DFT results

At the HSE06 level, monoclinic MgBe3Ge4P8 in C2 shows a shortest bond length from P to its first coordination sphere of 2.152 Å and a maximum distance from P to its first-shell neighbors of 2.430 Å.
At the r2SCAN level, monoclinic Ga6PAs5 in Cm shows a shortest bond length from P to its first coordination sphere of 2.376 Å and a maximum distance from P to its first-shell neighbors of 2.383 Å.